scandium tungsten nitride ScWN3 (Pmc21, no. 26)
functional: PBEsol
lowest q = 0 optical phonon frequency ν_opt (minus sign if imaginary): 86.64 1/cm
strong-absorption onset (α = 10 μm⁻¹): 2.284 eV
spectral reflectance at 589 nm: 37.91 %
refractive index at 589 nm: 4.191
extinction coefficient k at 589 nm: 0.236
refractive index at 193 nm: 1.887